Computed values

Compound; Case; Theory; Remark; Segregation energy at the most stable site, relative to an interstitial site in bulk Ti (negative = favorable segregation) [eV]
O at the (112̄1)[11̄00] symmetric tilt grain boundary of hcp Ti; one solute atom per 0.74 nm²; PBEsol; the same calculation in r2SCAN missed its lab check; -0.03